According to r²SCAN, Ag4SbPS6 in Cm, monoclinic has a density of 4.79 g/cm³, an energy relative to the most stable decomposition products of 39 meV per atom and a cohesive energy of the solid of 3.15 eV atom⁻¹.
At the r²SCAN level, La4Nb4W5O27 in P4/mmm shows a density of 6.92 g/cm³, an energy relative to the most stable decomposition products of 65 meV per atom, a cohesive energy of the solid of 6.81 eV atom⁻¹ and a density of states at the Fermi level of 0.18 per eV per atom.